Calculated properties

When Pr5C2Cl9 [P-1] is calculated with DFT-r2SCAN, the stiffness matrix element C24 is -1.8 GPa, the stiffness matrix element C25 is -0.7 GPa, the stiffness matrix element C26 is -2.3 GPa, the stiffness matrix element C34 is -8.5 GPa, the stiffness matrix element C35 is -2.1 GPa and the stiffness matrix element C36 is -0.9 GPa.
We ran DFT-r2SCAN on PtRh2CoLa6 [R3, #146] and found that its stiffness matrix element C11 is 63.0 GPa, its stiffness matrix element C12 is 36.8 GPa, its stiffness matrix element C13 is 34.3 GPa, its stiffness matrix element C33 is 71.3 GPa, its stiffness matrix element C44 is 15.6 GPa and its stiffness matrix element C14 is 0.2 GPa.
We ran DFT-r2SCAN on Mo2Ti2C3 [C2/m, #12] and found that its stiffness matrix element C44 is 150 GPa, its stiffness matrix element C55 is 144 GPa, its stiffness matrix element C66 is 176 GPa, its stiffness matrix element C15 is 42.2 GPa, its stiffness matrix element C25 is 2.7 GPa and its stiffness matrix element C35 is 65.4 GPa.
We ran DFT-r2SCAN on CrSr3N4 [Pmn21, #31] (remark: elastically unstable) and found that its stiffness matrix element C11 is 100 GPa, its stiffness matrix element C12 is 84.8 GPa, its stiffness matrix element C13 is 59.0 GPa, its stiffness matrix element C22 is 120 GPa, its stiffness matrix element C23 is 60.7 GPa and its stiffness matrix element C33 is 95.7 GPa.